Q: What does r²SCAN give for TaCu2Co3Al3 (space group Amm2) (remark: doubtful: the cell and its end members may not have kept one structure)?
A: The enthalpy of mixing ΔH_mix from the P-62m end members CuCoAl and TaCoAl is 54.52 meV/atom.